Simulation summary

r2SCAN+rVV10 predicts that KSc(SO4)2 in No. 147 has a total (electronic + ionic) dielectric constant of 7.2.
r2SCAN+rVV10 gives MoO3 in No. 46 a calculated density of 4.46 g/cm³, a signed distance to the hull of all other phases (positive above) of 22 meV/atom and a cohesive energy of 5.71 eV per atom. In experiments on MoO3 (orthorhombic, Pnma), the density is 4.71 g/cm³ and the cohesive energy is 2136 kJ/mol, or 5.535 eV per atom (atomization energy at 0 K).
r2SCAN+rVV10 gives Tl2NiSiSe4 in No. 140 a conduction-band density of states effective mass of 1.308 m_e, an electron effective mass in the lightest direction of 0.202 m_e, a m*e along the heaviest axis of 0.782 m_e, an energy of the next band above the CBM at the same k-point, relative to the CBM of 0.43 eV, a DOS effective mass md* for holes of 0.704 m_e and a mh* along the lightest direction of 0.461 m_e.
the learned potential PET-MAD, at its own relaxed structure and not DFT's predicts that WRuB in No. 46 has a volume V after geometry optimisation with a machine-learned force field of 11.51 Å³ per atom, a MLIP formation energy (MLIP-relaxed structures) of -0.259 eV per atom and a machine-learned force field energy above the hull of competing phases at MLFF-optimised geometries of 53 meV/atom.
r²SCAN predicts that TcAlB in No. 63 has a calculated density of 6.79 g/cm³, a cohesive energy of 5.76 eV per atom and a DOS at the Fermi level of 0.254 per eV per atom.
r²SCAN gives Cu2Al3Si3P8 in No. 81 a calculated density of 2.99 g/cm³, a signed distance to the hull of all other phases (positive above) of 38 meV/atom, a cohesive energy of 4.14 eV per atom and a DOS at the Fermi level of 0.42 per eV per atom.
r2SCAN, for the best-conducting or the mean polarisation gives HfZrN2 in No. 166 a lowest plasmon excitation energy (polarization-averaged or polarized along the best-conducting direction) of 3.37 eV.
r2SCAN, of the electrons alone, at long wavelengths gives NbP5O15 in No. 1 a refraction index of 1.694 and a double refraction of 0.065.